{"formula": "In4CuSe6", "sg": "P1, No. 1", "xc": "HSE06 hybrid DFT", "computed smallest direct gap [eV]": 1.66, "computed band gap with SOC [eV]": 1.59}
{"formula": "BSb3N", "sg": "P321, No. 150", "xc": "DFT (PBEsol)", "net magnetization [μ_B/atom]": 0.00}
{"formula": "LaTa2O5N", "sg": "P21", "xc": "r2SCAN meta-GGA", "E_f [eV per atom]": -3.05}
{"formula": "InNiCs2O4", "sg": "Cmc2_1, No. 36", "xc": "r2SCAN+U", "bulk elastic modulus [GPa]": 38}
{"formula": "Cd4SbP3", "sg": "Pc", "case": "temperature: 300", "xc": "Boltzmann equation in r2SCAN+rVV10", "mean κ_lat at T = 300 K obtained by solving the phonon Boltzmann equation with r2SCAN force constants [W/(m K)]": 0.85, "κ_lat along the lowest-conductivity axis (T = 300 K, BTE, r²SCAN) [W/(m K)]": 0.75, "κL anisotropy (max/min) at 300 K from the r²SCAN phonon BTE": 1.29, "mean relative phonon linewidth at 300 K (BTE, r2SCAN) [%]": 2.98, "off-diagonal fraction κOD/κL at 300 K (BTE, r2SCAN) [%]": 16.37}
{"formula": "Nb2ThCaO8", "sg": "I-4, No. 82", "xc": "r2SCAN meta-GGA", "theoretical density [g cm⁻³]": 6.17, "energy of cohesion [eV per atom]": 7.03, "measured": "Nb2ThCaO8 (monoclinic, C2/c): density = 6.18 g/cm³ (powder)"}
{"formula": "Al2O", "sg": "Fm-3m, No. 225", "xc": "r2SCAN meta-GGA", "net magnetization [μ_B/atom]": 0.34}
{"formula": "Ti15Co3N11", "sg": "P4/mmm, No. 123", "xc": "r2SCAN meta-GGA", "computed bandgap energy [eV]": 0.00}
{"formula": "GaCoAs", "sg": "F-43m, No. 216", "xc": "r2SCAN meta-GGA", "bulk elastic modulus [GPa]": 135}
{"formula": "ReMo4Si3", "sg": "I4/mcm, No. 140", "case": "(310) surface", "xc": "r2SCAN meta-GGA", "surface formation energy [J m-2]": 2.58}
{"formula": "La2Ba3Ge2S4", "sg": "R-3m, No. 166", "xc": "r2SCAN+rVV10", "theoretical density [g cm⁻³]": 5.17, "E_hull (compound itself excluded from the hull) [meV per atom]": 64, "energy of cohesion [eV per atom]": 5.17, "Fermi-level density of states [per eV per atom]": 0.36}
{"formula": "SnPa2Th2N4Te", "sg": "P4/mmm, No. 123", "xc": "r2SCAN meta-GGA", "V/N [Å3/atom]": 20.6}
{"formula": "AgNaI2", "sg": "R-3m, No. 166", "xc": "r2SCAN meta-GGA", "bulk elastic modulus [GPa]": 25}
{"formula": "Tl2GeCl6", "sg": "Fm-3m, No. 225", "xc": "DFT (PBEsol)", "PBEsol high-frequency refractive index n∞": 2.06, "lowest phonon energy at the wavevector connecting the VBM and CBM [meV]": 2.9}
{"formula": "BeNi8Ge3", "sg": "Pm, No. 6", "xc": "r2SCAN meta-GGA", "upshift of the highest-wavenumber Raman line at 1% compressive linear strain [1/cm]": 18.6}
{"formula": "CsSnH3", "sg": "R3m", "xc": "r2SCAN+rVV10", "theoretical density [g cm⁻³]": 3.92, "E_hull (compound itself excluded from the hull) [meV per atom]": 49, "energy of cohesion [eV per atom]": 2.39}